{"formula": "InGaZnO4", "sg": "P2/m", "case": "interstitial N, with its cations ordered, net spin 0 μB at charge +3 and 1 μB at charge +2", "xc": "r²SCAN", "remark": "an unsure charge correction", "mass-weighted displacement ΔQ between the charge states (+3/+2) [amu^½ Å]": 3.15, "largest displacement of an atom between the charge states (+3/+2) [Å]": 0.14}
{"formula": "Ge(110) surface with all other sites capped by H", "case": "band of the antisymmetric P-H stretch of PH2 bonded to Ge (one mode per cell) at the reacting site after the step PH3(g) → PH2* + H* (at two bonded surface atoms (bare Ge and bare Ge)), A_cell = 1.4 nm²", "xc": "rev-vdW-DF2", "remark": "not checked against measurements; the product may have lower forms", "infrared intensity (per cell, field normal to the surface) [km/mol]": 0.2}
{"formula": "Re", "sg": "P63/mmc", "case": "Pd on Re's site at the I2 stacking fault on (0001)", "xc": "PBEsol on r2SCAN geometries", "remark": "not checked against measurements", "segregation energy (on the site nearest the fault plane, negative if bound) [eV]": 0.189, "segregation energy (on the lowest site near the fault, negative if bound) [eV]": 0.008}
{"formula": "TlCuSe2", "sg": "#122", "case": "structure optimized with r2SCAN", "xc": "PBEsol + Boltzmann transport with a constant mean free path", "remark": "the same calculation in r2SCAN missed its lab check; its Fermi surface is small, so slight doping could change this greatly; it has a gap, or nearly one, in some functional, so may be no metal", "ordinary weak-field Hall coefficient at 295 K (negative if electron-like) (field along a) [×10⁻¹⁰ m³/C]": -169, "ordinary weak-field Hall coefficient at 295 K (negative if electron-like) (field along c) [×10⁻¹⁰ m³/C]": -341, "ordinary weak-field Hall coefficient at 295 K (negative if electron-like) (averaged over directions) [×10⁻¹⁰ m³/C]": -226}
{"formula": "a-In–Ga–Zn–O with cation ratio In:Ga:Zn = 1:3:2", "case": "O atom (neighbours Ga at 1.89 Å (which has 3 O), Ga at 1.91 Å (4 O), In at 2.18 Å (6 O), Zn at 2.45 Å (5 O); 3.21 Å from the defect) at an O vacancy holding one H (charge 0; as H on metal; the missing O was bonded to 3 Ga; nearest metals Ga at 1.9 Å, Ga at 1.9 Å, Ga at 2.0 Å, Ga at 3.3 Å and Ga at 3.3 Å)", "xc": "HSE06 on r2SCAN geometries", "remark": "not checked against measurements; a learned potential made the glass; it may ionize in a larger cell; this form is never the stable one in HSE06", "isotropic ¹⁷O hyperfine coupling [MHz]": -93.0, "principal ¹⁷O hyperfine value (smallest in size) [MHz]": -82.0, "principal ¹⁷O hyperfine value (middle in size) [MHz]": -83.0, "principal ¹⁷O hyperfine value (largest in size) [MHz]": -116}
{"formula": "SiCl4 adsorbed on α-quartz SiO2(10-10) with 7.6 vicinal silanols per nm²", "case": "intact molecule, surface coverage 0.76 nm^-2", "xc": "r2SCAN+rVV10", "remark": "this method missed its lab check", "adsorption energy (negative if bound) [eV]": -0.38}
{"formula": "gas-phase ion-pair formation e⁻ + TiCl3(SMe) → TiCl2(SMe)⁺ (rearranged) + Cl⁻ + e⁻", "xc": "PBE0-D3(BJ)//ωB97X-D3(BJ)", "remark": "not checked against measurements", "thermochemical threshold energy at 0 K [eV]": 8.61}
{"formula": "the gas-phase dissociative electron attachment e⁻ + CHClBr2 → CHBr2⁻ + Cl", "xc": "ωB97M-V//ωB97X-D3(BJ)", "remark": "not checked against measurements", "thermochemical threshold energy at 0 K [eV]": 1.52}